clean TiN(100) surface, reaction Hf(NMe2)4 → C8H23HfN4* + H* (by C-H scission, on the surface's metal atoms; Hf(NMe2)4 = tetrakis(dimethylamido)hafnium) at a full inhibitor layer of aniline (bound by aniline → C6H6N* + ½ H2; 4.5 per nm²), 1.78 nm² supercell, gas pressure 10 Pa | transition-state theory on optB88-vdW//r2SCAN+rVV10 (remark: not checked against measurements; from a constrained structure, not a true saddle; with estimated vibrations) | log10 of the reaction probability per collision (250 °C): -35.8
the gas-phase reaction Hf(CH3)2Cp2 + SiH(NH2)3 → HfH(CH3)Cp2 + Si(CH3)(NH2)3, second reactant: a molecular model of a hydride on nitride; surface modeled: silicon nitride | transition-state theory with Eckart tunneling on ωB97M-V//ωB97X-D3(BJ) (remark: not checked against measurements) | log10 of the reaction probability per collision (100 °C, high-pressure limit): -19.0 | log10 of the reaction probability per collision (200 °C, high-pressure limit): -16.7 | log10 of the reaction probability per collision (300 °C, high-pressure limit): -15.2 | log10 of the reaction probability per collision (400 °C, high-pressure limit): -14.1
gas-phase reaction Ru(chd)(CO)2 + SiF(OH)(OSiH3)2 → RuH(OSiF(OSiH3)2)(chd)(CO)2, second reactant: a molecular model of a silanol beside a fluoride; surface modeled: silica; chd: 1,3-cyclohexadiene | transition-state theory with Eckart tunneling on ωB97M-V//ωB97X-D3(BJ) (remark: not checked against measurements; part of the path wasn't followed, so the barrier may be higher) | log10 of the reaction probability per collision (100 °C, high-pressure limit): -15.8 | log10 of the reaction probability per collision (200 °C, high-pressure limit): -14.3 | log10 of the reaction probability per collision (300 °C, high-pressure limit): -13.2 | log10 of the reaction probability per collision (400 °C, high-pressure limit): -12.4
gas-phase reaction HfCpCl3 + SiH(OSiH3)3 → HfHCl3 + Si(OSiH3)3(cyclo[CHCHCHCHCH]), second reactant: a molecular model of a hydride; surface modeled: silica | transition-state theory with Eckart tunneling on ωB97M-V//ωB97X-D3(BJ) (remark: not checked against measurements; another of the model's groups binds in the highest saddle, which may lie too low) | log10 of the reaction probability per collision (100 °C, high-pressure limit): -26.7 | log10 of the reaction probability per collision (200 °C, high-pressure limit): -22.6 | log10 of the reaction probability per collision (300 °C, high-pressure limit): -20.0 | log10 of the reaction probability per collision (400 °C, high-pressure limit): -18.1
the gas-phase silylation Ni(CH2CHCH2)2 + SiH4 → Ni(CH2CHCH2)(SiH3) + CH3CHCH2 | transition-state theory with Eckart tunneling on ωB97M-V//ωB97X-D3(BJ) (remark: not checked against measurements) | log10 of the reaction probability per collision (100 °C, high-pressure limit): -12.6 | log10 of the reaction probability per collision (200 °C, high-pressure limit): -10.7 | log10 of the reaction probability per collision (300 °C, high-pressure limit): -9.4 | log10 of the reaction probability per collision (400 °C, high-pressure limit): -8.5
the gas-phase ligand exchange MoF6 + BCl3 → MoClF5 + BCl2F | transition-state theory with Eckart tunneling on ωB97M-V//ωB97X-D3(BJ) (remark: not checked against measurements) | log10 of the reaction probability per collision (100 °C, high-pressure limit): -13.9 | log10 of the reaction probability per collision (200 °C, high-pressure limit): -11.9 | log10 of the reaction probability per collision (300 °C, high-pressure limit): -10.7 | log10 of the reaction probability per collision (400 °C, high-pressure limit): -9.8
the gas-phase ligand exchange GaF3 + BH3 → GaHF2 + BH2F | transition-state theory with Eckart tunneling on ωB97M-V//ωB97X-D3(BJ) (remark: not checked against measurements; in ωB97M-V at 300 °C it's limited by collisions, so only an upper bound; overstated, as the saddle lies below the reactants) | log10 of the reaction probability per collision (100 °C, high-pressure limit): 0.0 | log10 of the reaction probability per collision (200 °C, high-pressure limit): 0.0 | log10 of the reaction probability per collision (300 °C, high-pressure limit): 0.0 | log10 of the reaction probability per collision (400 °C, high-pressure limit): 0.0
Ru(0001) (clean surface), reaction HfCp(NMe2)3 → C11H22HfN3* + H* (by C-H scission; HfCp(NMe2)3 = (cyclopentadienyl)tris(dimethylamido)hafnium) at a full inhibitor layer of CF3COOH (bound by CF3COOH → C2O2F3* + ½ H2; 6.3 per nm²), less one molecule per cell,, 1.57 nm² supercell, gas pressure 10 Pa | transition-state theory on r2SCAN+rVV10 (remark: not checked against measurements; with estimated vibrations) | log10 of the reaction probability per collision (250 °C): -14.1
gas-phase reaction Si(OCH3)3(CH2CH2CH3) + Si(OH)3(Si(OH)3) → Si(OCH3)2(Si(OH)3)(CH2CH2CH3) + Si(OH)3(OCH3), second reactant: a molecular model of an oxygen vacancy, which is an Si-Si bond; surface modeled: silica | transition-state theory with Eckart tunneling on ωB97M-V//ωB97X-D3(BJ) (remark: not checked against measurements) | log10 of the reaction probability per collision (100 °C, high-pressure limit): -26.0 | log10 of the reaction probability per collision (200 °C, high-pressure limit): -22.5 | log10 of the reaction probability per collision (300 °C, high-pressure limit): -20.2 | log10 of the reaction probability per collision (400 °C, high-pressure limit): -18.5
amorphous SiO2 with 4.1 OH per nm², reaction [C4H9O3P]H* + HfCp(NMe2)3 → [C4H9O3P]Hf(C5H5)(NMe2)2* + HNMe2 (HfCp(NMe2)3 = (cyclopentadienyl)tris(dimethylamido)hafnium) at a full inhibitor layer of butylphosphonic acid (bound by BuPO3H2 + OH* → PC4H10O3* + H2O; 3.4 per nm²), less one molecule per cell,, 1.45 nm² cell, gas at 10 Pa | transition-state theory on optB88-vdW//r2SCAN+rVV10 (remark: not checked against measurements; an upper limit; one patch of a glass that a learned potential made; the slab has a lower form; with estimated vibrations) | log10 of the reaction probability per collision (250 °C): 0.0
Ru(CO)4 + CH3OH → RuH(CH3O)(CO)4 (gas phase, oxidative addition) | transition-state theory with Eckart tunneling on ωB97M-V//ωB97X-D3(BJ) (remark: this method missed its lab check on rates; may be far slower at low pressure) | log10 of the reaction probability per collision (100 °C, high-pressure limit): -13.7 | log10 of the reaction probability per collision (200 °C, high-pressure limit): -12.1 | log10 of the reaction probability per collision (300 °C, high-pressure limit): -10.9 | log10 of the reaction probability per collision (400 °C, high-pressure limit): -10.0
H + NiCl2 → HCl + NiCl (abstraction, gas phase) | transition-state theory with Eckart tunneling on ωB97M-V//ωB97X-D3(BJ) (remark: not checked against measurements; in ωB97M-V at 300 °C it's limited by collisions, so only an upper bound; overstated, as the saddle lies below the reactants) | log10 of the reaction probability per collision (100 °C, high-pressure limit): 0.0 | log10 of the reaction probability per collision (200 °C, high-pressure limit): 0.0 | log10 of the reaction probability per collision (300 °C, high-pressure limit): 0.0 | log10 of the reaction probability per collision (400 °C, high-pressure limit): 0.0
Mo(110) (clean surface), reaction Mo(PhEt)2 → C16H19Mo* + H* (by C-H scission; Mo(PhEt)2 = bis(ethylbenzene)molybdenum) at a full inhibitor layer of (dimethylamino)trimethylsilane (bound by SiMe3(NMe2) → SiC5H14N* + ½ H2; 2.0 per nm²), 1.54 nm² supercell, gas pressure 10 Pa | transition-state theory on rev-vdW-DF2//r2SCAN+rVV10 (remark: not checked against measurements; a structure isn't fully relaxed; an unconfirmed saddle; with estimated vibrations) | log10 of the reaction probability per collision (250 °C): -10.6
gas-phase reaction CH3C(O)OH + SiCl(OSiH3)3 → HCl + Si(OSiH3)3(OC(O)(CH3)), second reactant: a molecular model of a chloride; surface modeled: silica | transition-state theory with Eckart tunneling on ωB97M-V//ωB97X-D3(BJ) (remark: not checked against measurements) | log10 of the reaction probability per collision (100 °C, high-pressure limit): -17.0 | log10 of the reaction probability per collision (200 °C, high-pressure limit): -14.9 | log10 of the reaction probability per collision (300 °C, high-pressure limit): -13.6 | log10 of the reaction probability per collision (400 °C, high-pressure limit): -12.6
gas-phase ligand exchange Rh(C2H4)2(acac) + AlH3 → RhH(C2H4)2 + AlH2(acac), acac: acetylacetonate | transition-state theory with Eckart tunneling on ωB97M-V//ωB97X-D3(BJ) (remark: not checked against measurements; in ωB97M-V at 300 °C it's limited by collisions, so only an upper bound; overstated, as the saddle lies below the reactants) | log10 of the reaction probability per collision (100 °C, high-pressure limit): 0.0 | log10 of the reaction probability per collision (200 °C, high-pressure limit): 0.0 | log10 of the reaction probability per collision (300 °C, high-pressure limit): 0.0 | log10 of the reaction probability per collision (400 °C, high-pressure limit): 0.0
the gas-phase ligand exchange WH2Cp2 + Al(CH3)2Cl → WHCp2Cl + AlH(CH3)2 | transition-state theory with Eckart tunneling on ωB97M-V//ωB97X-D3(BJ) (remark: not checked against measurements) | log10 of the reaction probability per collision (100 °C, high-pressure limit): -20.8 | log10 of the reaction probability per collision (200 °C, high-pressure limit): -17.8 | log10 of the reaction probability per collision (300 °C, high-pressure limit): -15.8 | log10 of the reaction probability per collision (400 °C, high-pressure limit): -14.3
hydroxylated m-ZrO2(-111) surface (4.5 bridging OH/nm²), reaction O-H* + HfCl4 → O-HfCl3* + HCl at a full inhibitor layer of aniline (bound by aniline + OH* → C6H6N* + H2O; 2.3 per nm²), 1.33 nm² supercell, gas pressure 10 Pa | transition-state theory on ωB97M-V//r2SCAN+rVV10 (remark: not checked against measurements; an unconfirmed saddle; with estimated vibrations) | log10 of the reaction probability per collision (250 °C): 0.0
gas-phase addition MoO2(acac)2 + H2 → Mo(acac)2(OH)2, acac: acetylacetonate | transition-state theory with Eckart tunneling on ωB97M-V//ωB97X-D3(BJ) (remark: not checked against measurements; needs a change of spin, so may be far slower; may be far slower at low pressure; a path in another spin may be far faster) | log10 of the reaction probability per collision (100 °C, singlet path, high-pressure limit): -28.2 | log10 of the reaction probability per collision (200 °C, singlet path, high-pressure limit): -23.8 | log10 of the reaction probability per collision (300 °C, singlet path, high-pressure limit): -20.6 | log10 of the reaction probability per collision (400 °C, singlet path, high-pressure limit): -18.2
the gas-phase reaction Si(CH3)2(N(CH3)2)2 + HOSiH2OSiH2OH → Si(CH3)2(N(CH3)2)(OSiH2OSiH2OH) + HN(CH3)2, second reactant: a molecular model of a pair of neighbouring silanols; surface modeled: silica | transition-state theory with Eckart tunneling on ωB97M-V//ωB97X-D3(BJ) (remark: not checked against measurements; a proton relay through the neighboring OH wasn't searched, and can be far lower; part of the path wasn't followed, so the barrier may be higher) | log10 of the reaction probability per collision (100 °C, high-pressure limit): -11.6 | log10 of the reaction probability per collision (200 °C, high-pressure limit): -10.9 | log10 of the reaction probability per collision (300 °C, high-pressure limit): -10.5 | log10 of the reaction probability per collision (400 °C, high-pressure limit): -10.2
bare C54 TiSi2(001) surface, reaction Ru(tmm)(CO)3 → Ru(CO)3* + tmm* (Ru(tmm)(CO)3 = tricarbonyl(trimethylenemethane)ruthenium) at a full inhibitor layer of bis(dimethylamino)dimethylsilane (bound by SiMe2(NMe2)2 → SiC4H12N* + C2H6N*; 1.3 per nm²), less one molecule per cell,, 1.57 nm² supercell, gas pressure 10 Pa | transition-state theory on optB88-vdW//r2SCAN+rVV10 (remark: not checked against measurements; an upper limit; the slab has a lower form; with estimated vibrations) | log10 of the reaction probability per collision (250 °C): 0.0
gas-phase reaction MoO2Br2 + SiH(OSiH3)3 → Mo(OSi(OSiH3)3)(OH)Br2, second reactant: a molecular model of a hydride; surface modeled: silica | transition-state theory with Eckart tunneling on ωB97M-V//ωB97X-D3(BJ) (remark: not checked against measurements; needs a change of spin, so may be far slower) | log10 of the reaction probability per collision (100 °C, singlet path, high-pressure limit): -31.9 | log10 of the reaction probability per collision (200 °C, singlet path, high-pressure limit): -26.7 | log10 of the reaction probability per collision (300 °C, singlet path, high-pressure limit): -23.2 | log10 of the reaction probability per collision (400 °C, singlet path, high-pressure limit): -20.7
a-Si3N4 with an areal density of 4.3 per nm² for NH2 and 4.3 per nm² for NH, reaction [C5H7O2]* + Mo(PhEt)2 → [C5H7O2]Mo(PhEt)* + PhEt (Mo(PhEt)2 = bis(ethylbenzene)molybdenum) at a full inhibitor layer of acetylacetone (enol) (bound by Hacac + NH2* → C5H7O2* + NH3; 3.4 per nm²), less one molecule per cell,, 1.16 nm² supercell, gas pressure 10 Pa | transition-state theory on HSE06-D3(BJ)//r2SCAN+rVV10 (remark: not checked against measurements; from a constrained structure, not a true saddle; its edge-sharing tetrahedra may be unusually reactive; one patch of a glass that a learned potential made; the slab has a lower form; the top may be a constrained point on the way into the layer; with estimated vibrations) | log10 of the reaction probability per collision (250 °C): -15.6
amorphous Ta2O5 film surface with an areal OH density of 4.7/nm², reaction O-[C3H9Si]* + Ru(EtCp)2 → O-Ru(EtCp)* + [C3H9Si]EtCp (Ru(EtCp)2 = bis(ethylcyclopentadienyl)ruthenium) at a full inhibitor layer of (dimethylamino)trimethylsilane (bound by SiMe3(NMe2) + H* → SiC3H9* + C2H7N; 3.9 per nm²), 1.27 nm² supercell, gas pressure 10 Pa | transition-state theory on HSE06-D3(BJ)//r2SCAN+rVV10 (remark: not checked against measurements; from a constrained structure, not a true saddle; one patch of a glass that a learned potential made; the slab has a lower form; with estimated vibrations) | log10 of the reaction probability per collision (250 °C): -63.5
formation of Ta(N(CH3)2)I4 and SiH3I from TaI5 and SiH3N(CH3)2 by gas-phase ligand exchange | transition-state theory with Eckart tunneling on ωB97M-V//ωB97X-D3(BJ) (remark: not checked against measurements) | log10 of the reaction probability per collision (100 °C, high-pressure limit): -12.1 | log10 of the reaction probability per collision (200 °C, high-pressure limit): -11.1 | log10 of the reaction probability per collision (300 °C, high-pressure limit): -10.4 | log10 of the reaction probability per collision (400 °C, high-pressure limit): -9.9